First-principles data

With r2SCAN+rVV10, we obtain for the reaction SiCl4(g) → SiCl3* + Cl* (dissociative adsorption; SiCl3 goes to the Ge atom and Cl to the Sn atom) at neighbouring atoms of two dimers in one row (bare Ge and bare Sn) on otherwise H-passivated Ge(001)-2×1 surface (2.56 nm² cell) a Si-Ge distance at the transition state (a bond that the reaction forms) of 2.93 Å, a Cl-Sn distance at the transition state (a bond that the reaction forms) of 3.57 Å, a Si-Cl distance at the transition state (a bond that the reaction breaks) of 2.07 Å and a lower bound on the transition state's imaginary frequency of 71 cm-1.
Calculations on the reaction GeH3SiH3(g) + H* → SiH3* + GeH4(g) (exchange with a surface group; the two bonds swap partners) at a surface Ge atom on H-covered Ge(110) (1.36 nm² cell) with r2SCAN+rVV10 yield a Si-Ge distance at the transition state (a bond that the reaction forms) of 2.90 Å, a Ge-H distance at the transition state (a bond that the reaction forms) of 1.95 Å, a Si-Ge distance at the transition state (a bond that the reaction breaks) of 2.73 Å, a Ge-H distance at the transition state (a bond that the reaction breaks) of 2.27 Å and a lower bound on the transition state's imaginary frequency of 950 cm-1.